Al₂GaN₃ (Cc, #9) by PBEsol → static dielectric constant κ 9.1
BaAgSi2P3 (P21/m) by r²SCAN → static dielectric constant κ 15.0